Calculated properties

mercury cadmium sulfide Hg$_{2}$CdS$_{3}$ (Cc, No. 9); strained cells' levels (r2SCAN, without spin-orbit coupling); electron deformation potential: 4.4 eV
BaP$_{4}$Te$_{2}$ (Pnma, No. 62); strained cells' levels (r2SCAN, without spin-orbit coupling); electron deformation potential: 2.1 eV
tetragonal InAgSe$_{2}$, temperature: 900, bands: hse06, carriers: electrons, doping: 19; strained cells' levels (r2SCAN, without spin-orbit coupling); electron deformation potential: 4.0 eV
SnMg$_{2}$GeN$_{4}$ (Pmn2$_{1}$, No. 31); strained cells' levels (r2SCAN, without spin-orbit coupling); electron deformation potential: 3.6 eV
actinium indium sulfide Ac$_{3}$InS$_{6}$ (Cmc2$_{1}$, No. 36); strained cells' levels (r2SCAN, without spin-orbit coupling); electron deformation potential: 1.8 eV
MoRbSbO$_{6}$ (Ima2, No. 46); strained cells' levels (r2SCAN, without spin-orbit coupling); electron deformation potential: 2.0 eV
alpha-GeSe (Pnma, No. 62); strained cells' levels (r2SCAN, without spin-orbit coupling); electron deformation potential: 4.2 eV
B1 CaPo; strained cells' levels (r2SCAN, without spin-orbit coupling); electron deformation potential: 3.1 eV
Cd$_{5}$TeS$_{4}$ (I$\bar{4}$m2, No. 119); strained cells' levels (r2SCAN, without spin-orbit coupling); electron deformation potential: 4.0 eV
Ag2CdSiS4 (Pc), temperature: 600, bands: hse06, carriers: electrons, doping: 19; strained cells' levels (r2SCAN, without spin-orbit coupling); electron deformation potential: 5.0 eV
magnesium zinc sulfide Mg$_{2}$ZnS$_{3}$ (Cc, No. 9); strained cells' levels (r2SCAN, without spin-orbit coupling); electron deformation potential: 4.2 eV
As$_{2}$OSe$_{2}$ (P$\bar{1}$, No. 2); strained cells' levels (r2SCAN, without spin-orbit coupling); electron deformation potential: 2.0 eV
silver zinc gallium selenide AgZnGaSe$_{3}$ (C222$_{1}$, No. 20), temperature: 600, bands: hse06, carriers: electrons, doping: 19; strained cells' levels (r2SCAN, without spin-orbit coupling); electron deformation potential: 5.8 eV
Bi$_{4}$Te$_{3}$S$_{3}$ (R3m, No. 160); strained cells' levels (r2SCAN, without spin-orbit coupling); electron deformation potential: 4.5 eV
Zn2TeSe (P-4m2); strained cells' levels (r2SCAN, without spin-orbit coupling); electron deformation potential: 5.1 eV
AlCd$_{2}$CuSe$_{2}$S$_{2}$ (Cm, No. 8); strained cells' levels (r2SCAN, without spin-orbit coupling); electron deformation potential: 4.2 eV